Simulation summary

orthorhombic La-Pt-Ag compound La6PtAg5 (space group Cmmm, no. 65) by r2SCAN -> CIE L* 77, CIELAB red-green coordinate a* -8, CIE 1976 b* coordinate 5, CIELAB chroma 9
cubic Hf-Tc-Co-Sn compound HfTcCoSn (space group F-43m, no. 216) by r2SCAN -> CIE L* 76, CIELAB red-green coordinate a* 1, CIE 1976 b* coordinate 7, CIELAB chroma 8
La2PtCuAu (space group P21/m) by r2SCAN -> CIE L* 75, CIELAB red-green coordinate a* 3, CIE 1976 b* coordinate 4, CIELAB chroma 4
Nb2Ru2In (space group Cmcm) by r2SCAN -> CIE L* 81, CIELAB red-green coordinate a* -1, CIE 1976 b* coordinate 0.00, CIELAB chroma 1
tetragonal La-Pt-Cu-Al compound La2PtCu3Al4 (space group P-4m2, no. 115) by r2SCAN -> CIE L* 78, CIELAB red-green coordinate a* 1, CIE 1976 b* coordinate 1, CIELAB chroma 2
monoclinic TlCuScS3 (thallium copper scandium sulfide) (space group P21/m, no. 11) by r2SCAN -> CIE L* 53, CIELAB red-green coordinate a* 7, CIE 1976 b* coordinate -10, CIELAB chroma 12
tetragonal Sr2MnCrO6 (strontium manganese chromium oxide) (space group P4/mmm, no. 123) by r²SCAN+U -> CIE L* 56, CIELAB red-green coordinate a* -1, CIE 1976 b* coordinate -5, CIELAB chroma 5
orthorhombic V-Ir compound VIr5 (space group Cmmm, no. 65) by r2SCAN -> CIE L* 87, CIELAB red-green coordinate a* 1, CIE 1976 b* coordinate -1, CIELAB chroma 1